First-principles data

* Au4InBi [R3], -1.5% uniaxial strain along [0001]: PBEsol mean transverse strain 0.689 %
* tetragonal TiVO₄ [I4̄m2], [001] axis strained uniaxially by -1.2%: PBE mean transverse strain 0.332 %
* hexagonal TiMoN₂ [P6̄], [112̄0] axis strained uniaxially by +2%: r²SCAN mean transverse strain -0.563 %
* rhombohedral Sb₂SeTe₂ [R3m], [112̄0] axis strained uniaxially by +1%: r²SCAN+D3(BJ) mean transverse strain -0.337 %
* Cd5Hg3S7Se [R3m], +4.5% uniaxial strain along [0001]: PBE mean transverse strain -1.275 %
* rhombohedral Ga₆AlP₃As₄ [R3m], [112̄0] axis strained uniaxially by -3%: PBEsol mean transverse strain 0.692 %
* trigonal ZrMoN₂ [P3̄m1], [11̄00] axis strained uniaxially by -1%: PBE mean transverse strain 0.239 %
* trigonal HfTa₄NbC₆ [P3m1], [112̄0] axis strained uniaxially by -1.2%: PBEsol mean transverse strain 0.296 %
* chalcopyrite copper aluminum disulfide, [001] axis strained uniaxially by +1%: PBE mean transverse strain -0.385 %
* C40 TaSi2 [P6422], -1.5% uniaxial strain along [1-100]: r²SCAN mean transverse strain 0.235 %
* trigonal TiMoCN [P3m1], [11̄00] axis strained uniaxially by +1%: PBE mean transverse strain -0.194 %
* tetragonal CdZn₄Te₅ [I4̄m2], [001] axis strained uniaxially by -0.5%: LDA mean transverse strain 0.189 %